Al(C2H5)2 adsorbed on NiAl(110) exposing both Al and Ni atoms | rev-vdW-DF2 | shortest bond from adsorbate Al to surface Ni 2.53 Å | shortest bond from adsorbate Al to surface Al 2.89 Å | Al-C bond length within the adsorbate 2.01 Å | C-C bond length within the adsorbate 1.54 Å